Calculated properties

Compound & Space group & Method & E_f [eV/atom] \\
\hline
Y4V3SnO14 & R-3m & PBE+U & -3.19 \\